DFT results

With r2SCAN meta-GGA, we obtain for InAlSiSe4 [I-4, No. 82] an E_f of -0.68 eV per atom.